DFT results

With DFT (r2SCAN), we obtain for Ag5 Sb1 (space group Cmmm, No. 65) a partial DOS of Ag 4d states at EF per eV and Ag atom of 0.047, a partial DOS of Sb 5s states at EF per eV and Sb atom of 0.036 and a partial DOS of Sb 5p states at EF per eV and Sb atom of 0.62.
Calculations on Ti5 Zn3 (space group P4/mmm, No. 123) with DFT (r2SCAN) yield a partial DOS of Ti 3d states at EF per eV and Ti atom of 0.92 and a partial DOS of Zn 3d states at EF per eV and Zn atom of 0.016.